First-principles data

Formula  System  Functional  Remark  Result
fragmentation of surface-bound Sc(cyclo[C(CH$_2$)CHCHCHCH]) into Sc and cyclo[C(CH$_2$)CHCHCHCH] adsorbates on the (111) face of Al$_3$Sc (Al/Sc-terminated)  -  rev-vdW-DF2  this method missed its lab check; a much lower path may exist; DFT didn't follow the whole path  activation barrier relative to the adsorbed reactant 1.93 eV
the reaction cyclo[CH(SiI3)CHCHCHCH]* → cyclo[CH(SiI2)CHCHCHCH]* + I* on Si-terminated C54-TiSi2(111)  -  r²SCAN+rVV10//rev-vdW-DF2  the same calculation in rev-vdW-DF2 missed its lab check; the barrier may be too low, as DFT didn't follow the whole path  activation barrier relative to the adsorbed reactant 0.89 eV; E$_a$,app (from the gas-phase reactant) -0.09 eV
bond scission of adsorbed SiH$_2$Br$_2$ that gives SiHBr$_2$* and H* on molybdenum (321)  -  RPBE//rev-vdW-DF2  the path may rise further; it probably has a faster way to split; only an estimate, as no saddle converged; a reactant or product has no intact minimum  activation barrier relative to the adsorbed reactant 0.22 eV; E$_a$,app (from the gas-phase reactant) 0.19 eV
reaction cyclo[C(CH$_2$CH$_3$)(SiCl$_2$)CHCHCHCH]* → cyclo[C(CH$_2$CH$_3$)(SiCl)CHCHCHCH]* + Cl* on Si-terminated NiSi$_2$(111)  -  rev-vdW-DF2  this method missed its lab check  activation barrier relative to the adsorbed reactant 0.74 eV
cleavage of hydrogen from surface-bound COH, with CO and H both staying adsorbed, on Mo$_3$Si(110) terminated by silicon  -  optB88-vdW//rev-vdW-DF2  the same calculation in rev-vdW-DF2 missed its lab check  activation barrier relative to the adsorbed reactant 0.40 eV
elementary step RuO$_4$* → RuO$_3$* + O* on O-covered Ru(10$\bar{1}$5) with 8.9 preadsorbed O atoms per nm²  lateral cell area: 1.35 nm²  optB88-vdW//rev-vdW-DF2  the same calculation in rev-vdW-DF2 missed its lab check on clean surfaces' barriers; the layer rearranges into a higher form than its reference, and a lower one may exist; the barrier may be too high, as the path starts above the reactants' lowest state; the search may have missed a lower arrangement of the layer; the saddle is mainly another motion than the bond's breaking  activation barrier relative to the adsorbed reactant 0.68 eV
the reaction SiHI* → SiH* + I* on Ni-terminated δ-Ni2Si(100) (axes b < a < c)  -  optB88-vdW//rev-vdW-DF2  the same calculation in rev-vdW-DF2 missed its lab check  activation barrier relative to the adsorbed reactant 0.36 eV
transfer of one hydrogen atom from adsorbed CHNH$_2$ to the Mo/N-terminated β-Mo$_2$N(001) surface to leave adsorbed CHNH  -  optB88-vdW//rev-vdW-DF2  the same calculation in rev-vdW-DF2 missed its lab check  activation barrier relative to the adsorbed reactant 0.76 eV
reaction AlH3(N(CH3)3)* → AlH3* + N(CH3)3* on Al/Ni-terminated NiAl(110) precovered with 6.4 Cl per nm²  lateral cell area: 0.94 nm²  r²SCAN+rVV10//rev-vdW-DF2  the same calculation in rev-vdW-DF2 missed its lab check on clean surfaces' barriers; the layer rearranges into a higher form than its reference, and a lower one may exist; the search may have missed a lower arrangement of the layer; only an estimate, as no saddle converged  activation barrier relative to the adsorbed reactant 1.61 eV
splitting of adsorbed H$_2$ into 2 adsorbed hydrogen atoms on the rhodium (111) surface carrying 1.3 cyclopentadienyl groups per square nanometer  lateral cell area: 1.57 nm²  rev-vdW-DF2  this method missed its lab check on clean surfaces' barriers; it may split as it lands  activation barrier relative to the adsorbed reactant 0.00 eV
the reaction AlClI2* → AlI2* + Cl* on Al-terminated γ-TiAl(110)  -  RPBE//rev-vdW-DF2  -  activation barrier relative to the adsorbed reactant 0.15 eV; E$_a$,app (from the gas-phase reactant) -1.15 eV
the reaction CH3CHNCH3* → CH3CNCH3* + H* on Cu(111)  -  optB88-vdW//rev-vdW-DF2  the same calculation in rev-vdW-DF2 missed its lab check  activation barrier relative to the adsorbed reactant 1.09 eV; E$_a$,app (from the gas-phase reactant) 0.29 eV
loss of CH$_3$* from Pt(CH$_3$)* to leave Pt* on the Si-terminated (011) facet of PtSi (axes chosen so that b < a < c)  -  RPBE//rev-vdW-DF2  the barrier may be too low, as DFT didn't follow the whole path; an earlier saddle may be higher  activation barrier relative to the adsorbed reactant 0.46 eV
the reaction Ti(NH3)I2* → Ti(NH2)(HI)I* on N/Ti-terminated TiN(100)  -  r²SCAN+rVV10//rev-vdW-DF2  the same calculation in rev-vdW-DF2 missed its lab check; only an estimate, as no saddle converged; the top lies below the separated reactants or products  activation barrier relative to the adsorbed reactant 1.19 eV
bond-scission step CH$_3$C(O)$_2$CHC(CH$_3$)O(a) → acac(a) + O(a) on the Ni(111) slab  acac: acetylacetonate  optB88-vdW//rev-vdW-DF2  the same calculation in rev-vdW-DF2 missed its lab check  activation barrier relative to the adsorbed reactant 0.07 eV
RuO$_3$(OH)* → RuO$_3$* + OH* step on ruthenium/silicon-terminated CsCl-type RuSi(110)  -  r²SCAN+rVV10//rev-vdW-DF2  the same calculation in rev-vdW-DF2 missed its lab check; the surface itself rearranges; only an estimate, as no saddle converged; a reactant or product has no intact minimum  activation barrier relative to the adsorbed reactant 0.33 eV
dissociation of adsorbed cyclo[CH$_2$CH$_2$CH$_2$CH$_2$CH$_2$CH$_2$CHCH] into cyclo[CH$_2$CH$_2$CH$_2$CHCH$_2$CH$_2$CHCH]* and H* on Ir(111)  -  optB88-vdW//rev-vdW-DF2  the same calculation in rev-vdW-DF2 missed its lab check  activation barrier relative to the adsorbed reactant 0.99 eV; E$_a$,app (from the gas-phase reactant) -0.70 eV
the reaction Al(C2H5)Cl2* → Al(C2H5)Cl* + Cl* on Al/Ir-terminated IrAl(110)  -  optB88-vdW//rev-vdW-DF2  the same calculation in rev-vdW-DF2 missed its lab check  activation barrier relative to the adsorbed reactant 0.35 eV; E$_a$,app (from the gas-phase reactant) -1.71 eV
the reaction SiHCl* → SiH* + Cl* on Si-terminated TiSi(210) (axes b < c < a)  -  rev-vdW-DF2  this method missed its lab check  activation barrier relative to the adsorbed reactant 0.05 eV
cleavage of hydrogen from surface-bound CH$_3$CH(CH$_3$)CH$_3$, with CH$_3$CH(CH$_2$)CH$_3$ and H both staying adsorbed, on RuAl(100) terminated by aluminum  -  RPBE//rev-vdW-DF2  the reactant is unbound in this method, so this means little  activation barrier relative to the adsorbed reactant 1.74 eV
SiCl$_3$CH$_3$* → CH$_3$* + SiCl$_3$* over the Si-terminated (011) facet of RhSi (MnP-type structure, b < a < c)  -  RPBE//rev-vdW-DF2  a structure isn't fully relaxed; the reactant is unbound in this method, so this means little  activation barrier relative to the adsorbed reactant 1.68 eV
the reaction SiCl2I* → SiClI* + Cl* on Si-terminated ZrSi2(021) (axes c < a < b)  -  rev-vdW-DF2  this method missed its lab check; the barrier may be too low, as DFT didn't follow the whole path  activation barrier relative to the adsorbed reactant 0.25 eV
reaction chain-C6* → CCCC* + C2* on Si-terminated tetragonal MoSi2(112)  chain-C6: a chain of bare carbon atoms  rev-vdW-DF2  this method missed its lab check  activation barrier relative to the adsorbed reactant 2.37 eV
the reaction Ta(Cp)* → Ta(cyclo[CCHCHCHCH])* + H* on Si-terminated TaSi2(10-12)  -  rev-vdW-DF2  this method missed its lab check  activation barrier relative to the adsorbed reactant 1.71 eV